DFT results

Task: estimate the PBEsol result for yttrium arsenide (Y5As) in R-3m, no. 166.
Answer: frequency of the lowest Γ-point optical mode (negative values denote imaginary frequencies) 38.72 cm⁻¹

Task: estimate the PET-OMat-S (machine-learned potential) result for iron gallium silicide (Fe5Ga4Si) in P4/mmm, no. 123.
Answer: frequency of the lowest Γ-point optical mode (negative values denote imaginary frequencies) 76.61 cm⁻¹

Q: What does vdW-DF-cx give for intermetallic Li2NiIn in F-43m, no. 216?
A: The frequency of the lowest Γ-point optical mode (negative values denote imaginary frequencies) is 155.3 cm⁻¹.

Q: What does SevenNet-0 (machine-learned potential) give for intermetallic V2CuZn in Ama2, no. 40?
A: The frequency of the lowest Γ-point optical mode (negative values denote imaginary frequencies) is 83.61 cm⁻¹.

Task: estimate the PET-OMat-S (machine-learned potential) result for titanium gallium phosphide (Ti6Ga2P) in P-62m, no. 189.
Answer: frequency of the lowest Γ-point optical mode (negative values denote imaginary frequencies) 129.5 cm⁻¹

Q: What does Stillinger-Weber (force field) give for ordered HgSe0.8Te0.2 in R3m, no. 160?
A: The frequency of the lowest Γ-point optical mode (negative values denote imaginary frequencies) is 24.30 cm⁻¹.

Task: estimate the PBEsol result for chalcopyrite MgSiN2 ((001)-plane biaxial strain: -1.2%).
Answer: frequency of the lowest Γ-point optical mode (negative values denote imaginary frequencies) 304.1 cm⁻¹, average high-frequency dielectric constant 4.467, direction-averaged n(0) 2.114 and signed birefringence (nε − nω) 0.072

Q: What does PET-OMat-S (machine-learned potential) give for Ni3PdPt4Pb4 in I4mm?
A: The frequency of the lowest Γ-point optical mode (negative values denote imaginary frequencies) is 38.16 cm⁻¹.